{"compound": "adsorbate-free Mo(110)", "system": "band of the antisymmetric Mo-N stretch of N bonded to two C and two Mo (mixed with the skeletal bend at N bonded to two C and two Mo; one mode per cell) at the reacting site before the step NMe2* → NMe* + CH3* (earlier: NMe2 is adsorbed alone), computational cell 1.1 nm² in area", "method": "DFT-PBEsol", "remark": "not checked against measurements", "infrared intensity per cell for polarization perpendicular to the surface [km/mol]": 0.0}
{"compound": "β-Si3N4(0001) surface terminated with 6.0 NH2 and 6.0 NH per nm²", "system": "band of the symmetric N-H stretch of NH2 bonded to Hf (the lower in wavenumber of 2 such; one mode per cell) at the reacting site before the step N-HfCl(NH2)2* + NH3 → N-Hf(NH2)3* + HCl (earlier: HfCl4 binds at N-H and loses Cl as HCl, then NH3 replaces the grafted group's Cl with NH2, releasing HCl (twice)), computational cell 1.5 nm² in area", "method": "DFT-PBEsol", "remark": "not checked against measurements", "infrared intensity per cell for polarization perpendicular to the surface [km/mol]": 0.2}
{"compound": "Q³ α-cristobalite SiO2(101) surface (4.9 SiOH nm⁻²)", "system": "band of the symmetric C-H stretch of CH3 bonded to Al (one mode per cell) at the reacting site after the step O-SiMe3* + AlMe2(OiPr) → O-AlMe(OiPr)* + SiMe4 (earlier: SiMe3(NMe2) binds at O-H and loses NMe2 as HNMe2), computational cell 1.6 nm² in area", "method": "r2SCAN+rVV10", "remark": "not checked against measurements; the product may have lower forms", "infrared intensity per cell for polarization perpendicular to the surface [km/mol]": 2.2}
{"compound": "amorphous HfO2 surface model (OH coverage = 6.7 nm⁻²)", "system": "band of the bend of OH bonded to two Hf (mixed with the bend of OH bonded to Hf and Mo; the 3rd highest in wavenumber of 4 such; one mode per cell) at the reacting site after the step O-H* + MoO2Cl2 → O-MoO2Cl* + HCl, computational cell 1.2 nm² in area", "method": "DFT-PBEsol", "remark": "not checked against measurements; one small patch, and a learned potential made the glass; the product may have lower forms; rough, from few k-points", "IIR per cell (in-plane, x + y) [km/mol]": 40}